DFT results

Formula & Case & Functional & Remark & Result \\
\hline
amorphous HfO2 with 6.7 OH per nm² & surface O atom (bonded to 2 Hf, and to C of the adsorbate; 1.8 Å below the adsorbate-free surface's top heavy atom) beside reacted CH2 (turned into CH3 (with H from the slab, on O)), coverage 0.84 per nm² & r2SCAN on r2SCAN+rVV10 geometries & one small patch, and a learned potential made the glass; other products may be lower & Bader charge on O in the ground state -1.25 e; Bader charge on O in the core-hole state, including the charge of the hole -0.73 e \\
reaction of OH⁻ with Ge(OSiH$_3$)$_3$-SiH$_3$ in water, breaking the Ge–Si bond (cluster model of native-oxide-covered SiGe) & 3 further explicit waters, etchant at 1 mol/L, associative path & PBE0-D3(BJ)/SMD//B3LYP-D4 & this method missed its lab check; ωB97M-V's barriers for Ge and SiGe are far above those from measured etch rates & free energy of activation ΔG$_{act}$ (25 °C, max. rise from reactants or any prior minimum) 99.0 kJ/mol; log₁₀(k$_{TST}$/s⁻¹) per bond (25 °C, [etchant] = 1 M) -4.6 \\
pristine α-Al$_2$O$_3$(0001) & ordered monolayer of the carboxylic acid C7H6O2 (R-COOH → RCOO* + H*, R = phenyl, H* on a surface anion) & BEEF-vdW on rev-vdW-DF2 geometries & not checked against measurements; a small difference, which magnifies errors & reaction energy per additional molecule as coverage goes from 2.56 to 3.41 nm⁻² (negative if favourable) -3.4 eV; reaction energy per additional molecule as coverage goes from 3.41 to 5.11 nm⁻² (negative if favourable) -1.4 eV \\
Cl at the Σ7 (111) twist grain boundary in fcc Cu & substituting on the most open Cu site, one solute atom per 1.16 nm² & DFT (r2SCAN) & this method missed its lab check & energy change on moving the solute from a substitutional site in bulk Cu to the segregation site -0.61 eV \\
amorphous SiO2 with 4.1 OH per nm² & reaction [C6H4N3]* + HfCl4 → Cl* + [C6H4N3]HfCl3 at a full inhibitor layer of benzotriazole (bound by benzotriazole + OH* → C6H4N3* + H2O; 2.1 per nm²), less one molecule per cell,, 1.45 nm² cell, gas at 10 Pa & transition-state theory on ωB97M-V//r2SCAN+rVV10 & not checked against measurements; an unconfirmed saddle; one patch of a glass that a learned potential made; the reference layer relaxed to a lower form; the slab has a lower form; with estimated vibrations & decadic logarithm of the rate coefficient in s⁻¹ for reaction out of the adsorbed state at 250 °C -2.5 \\
isolated system of one neutral cadmium atom and one neutral tellurium atom & lowest electronic state found, relative to the separate atoms & scalar-relativistic MP2 & not checked against measurements; less sure, as one determinant describes the pair poorly & interaction energy at a separation of 0.8 Å 707.5 eV; interaction energy at a separation of 0.9 Å 452.3 eV \\
amorphous In-Ga-Zn oxide (In:Ga:Zn = 2:1:2) & O vacancy (charge +1; the missing O was bonded to 2 In and 2 Zn; nearest metals Zn at 1.8 Å, Zn at 1.9 Å, In at 2.2 Å, In at 2.6 Å and Ga at 3.3 Å) & hybrid DFT (HSE06) & not checked against measurements; a learned potential made the glass; it may ionize in a larger cell & relative energy E$_{rel}$ (zero at the mean of the two neighboring charge states, positive for a never-stable form) 1.33 eV \\
BH$_3$(ads) → BH$_2$(ads) + H(ads) on Rh(111) at a Cl precoverage of 7.0 nm⁻² & 1.01 nm² cell & r2SCAN+rVV10//rev-vdW-DF2 & not checked against measurements; the slab's lower magnetic state isn't used & reaction energy with each species adsorbed separately -0.39 eV \\